rhombohedral Br8 Pb1 Rb6 (R-3) by r²SCAN+rVV10 -> average QTAIM atomic volume of Rb 28.3 Å3, average QTAIM atomic volume of Pb 24.9 Å3, average QTAIM atomic volume of Br 43.1 Å3
BaAu2GaGe (P4/nmm) by DFT-r2SCAN -> unscreened Drude plasma frequency ħω_p 4.67 eV, minimum unscreened plasma energy over polarizations 4.09 eV, lowest bulk plasmon energy 11.68 eV, quasi-static Q_LSPR (−ε_1/ε_2) at 633 nm 0.23, fraction of incident sunlight absorbed by an opaque specimen 40 %, T_lum (film thickness 10 nm) 28 %
orthorhombic Al1 Ca1 O1 P1 (Pmc21) by DFT-r2SCAN -> density of states effective mass for electrons 0.47 m_e, N_c at room temperature 8.1e+18 cm⁻³, energy distance from the lowest conduction band to the next 0.28 eV, effective mass of holes 1.2 m_e, effective hole mass for density of states calculations 2.0 m_e, effective density of states for holes at room temperature 7e+19 cm⁻³
LaPtCu4 (F-43m) by DFT-r2SCAN -> CIE L* 74, CIE a* 2, yellowness (b*) -8, CIELAB chroma C* 9
monoclinic Br1 I4 In4 (C2/m) by r²SCAN+rVV10 -> ΔH_f -0.5 eV atom⁻¹
orthorhombic Ag5 P1 Se4 Te2 (Amm2) by r²SCAN+rVV10 -> occupied Te 5p band center relative to the Fermi level -3.10 eV, occupation n_4p per Se atom 4.6, occupied Se 4p band center relative to the Fermi level -3.71 eV
monoclinic La1 Sc1 Te4 Y2 (P2/m) by r²SCAN+rVV10 -> interband ε_2 at 0.5 eV 10, interband ε_2 at 0.75 eV 4.9, interband ε_2 at 1 eV 4.0, interband ε_2 at 1.25 eV 3.4, interband ε_2 at 1.5 eV 3.0, interband ε_2 at 2 eV 3.0
BaCaMnSe3 (Cmcm) by r²SCAN+rVV10 shifted to the HSE06 gap -> refractive index n_a at 589 nm 2.47, refractive index n_b at 589 nm 2.41, refractive index along the c axis at 589 nm 2.47
Zr3ZnN (Cmcm) by DFT-r2SCAN -> real relative permittivity (n² − k²) at 633 nm -0.12, ε_2 at 633 nm 21
tetragonal C1 La5 O4 (I4/m) by DFT-r2SCAN -> average QTAIM atomic volume of La 20.9 Å3, average QTAIM atomic volume of C 18.3 Å3, average QTAIM atomic volume of O 13.9 Å3
Mg3Ag3Au2 (Pmmm) by DFT-r2SCAN -> D(E_F) with spin-orbit interaction 0.27 per eV per atom
orthorhombic Co1 Fe1 Ir1 Ni1 (Pmmm) by DFT-r2SCAN -> D(E_F) 0.81 per eV per atom